[r2SCAN+rVV10] Ga-doped anatase TiO2 (3 Ga substituting for Ti and 1 interstitial Ga per 12 formula units), lowest arrangement found, stress-free, space group P1, the ideal anatase cell's axes a ≤ b (remark: this method missed its lab check): relative contribution of the soft mode to the lattice dielectric constant along b = 0.26, soft-mode fraction of the ionic dielectric tensor component ε_ion,cc = 0.16